Q: What does PBEsol+DMFT give for NbFeGe (Pnma)?
A: The maximum long-time d-shell magnetic moment in the paramagnetic phase is 0.393 Bohr magnetons, the largest instantaneous d-electron local moment is 1.783 Bohr magnetons and the QP mass enhancement is 1.421.

Task: estimate the PBEsol+DMFT result for a neutral iron antisite on the manganese site (Fe_Mn) in Ti₂MnFe (Fm3̄m) (supercell of 32 atoms).
Answer: maximum long-time d-shell magnetic moment in the paramagnetic phase 0.392 Bohr magnetons and largest instantaneous d-electron local moment 1.899 Bohr magnetons

Q: What does PBEsol+DMFT give for a tungsten atom occupying a chromium lattice site (W_Cr) in CrIr₅ (Cmmm) (1 in every 6 substituted)?
A: The maximum long-time d-shell magnetic moment in the paramagnetic phase is 0.730 Bohr magnetons and the largest instantaneous d-electron local moment is 2.146 Bohr magnetons.

Task: estimate the PBEsol+DMFT result for the (100) facet of Rh₂Sb (Pnma) (slab thickness = 5.7 Å).
Answer: maximum long-time d-shell magnetic moment in the paramagnetic phase 0.143 Bohr magnetons, largest instantaneous d-electron local moment 1.249 Bohr magnetons and QP mass enhancement 1.211

Q: What does PBEsol+DMFT give for an oxygen atom occupying a boron lattice site (O_B) in CuAl2-type Cr₂B (x_O = 25%)?
A: The maximum long-time d-shell magnetic moment in the paramagnetic phase is 0.292 Bohr magnetons and the largest instantaneous d-electron local moment is 1.958 Bohr magnetons.

Task: estimate the PBEsol+DMFT result for La2FeAlO6 (I4/m) (remark: not the ground state).
Answer: maximum long-time d-shell magnetic moment in the paramagnetic phase 4.678 Bohr magnetons and largest instantaneous d-electron local moment 4.707 Bohr magnetons

Task: estimate the PBEsol+DMFT result for TiCuAl₂ (P4/mmm).
Answer: maximum long-time d-shell magnetic moment in the paramagnetic phase 0.230 Bohr magnetons, largest instantaneous d-electron local moment 1.639 Bohr magnetons and QP mass enhancement 1.170

Q: What does PBEsol+DMFT give for the (001) facet of FeNb₂O₆ (C2/m) (slab thickness = 17.9 Å)?
A: The maximum long-time d-shell magnetic moment in the paramagnetic phase is 3.864 Bohr magnetons and the largest instantaneous d-electron local moment is 3.885 Bohr magnetons.